Simulation summary

F-Si(100)(2×1) with one Si-F bond on each dimer atom, one impact of a neutral 25 eV Ar atom, incident along the normal, on a line that passes 1.28 Å from F 1.5 Å above the top and 1.26 Å from Si at the top, slab at 0 K, depths below the host's highest atom, negative above it by r2SCAN molecular dynamics (remark: one trajectory, not a mean) => E_k(slab) after 245 fs 6.53 eV, E_k(slab) after 410.5 fs 6.86 eV
pristine tungsten (100) surface, one impact of a neutral 25 eV He atom, perpendicular impact on a slab at 0 K, lateral offsets of 1.08 Å from an uppermost W and 1.44 Å from W lying 1.5 Å below the top, depth positive below the highest host atom by r2SCAN molecular dynamics (remark: one trajectory, not a mean) => E_k(slab) after 39.8 fs 3.35 eV, E_k(slab) after 81.1 fs 1.14 eV
pristine platinum (111) surface, one impact of a neutral 4 eV Xe atom, impact at 45° to the surface normal on a slab at 0 K, incoming line at perpendicular distances of 1.59 and 1.69 Å from two uppermost Pt atoms, depth positive below the highest host atom and negative above by r2SCAN molecular dynamics (remark: one trajectory, not a mean) => E_k(slab) after 1.3 fs 0.00 eV, E_k(slab) after 27.2 fs 0.00 eV, E_k(slab) after 53.6 fs 0.00 eV, E_k(slab) after 80.2 fs 0.00 eV, E_k(slab) after 107.7 fs 0.02 eV, E_k(slab) after 137.3 fs 0.22 eV